Calculated properties

crystal	symmetry	system	functional	calculated energy band gap [eV]	measured
Si4C	C2/m	at 3 GPa	DFT-PBE	0.00	Si0.8C0.2 (alloy, amorphous): band gap 2.0 eV (film, plasma-deposited from SiH4 and C2H4)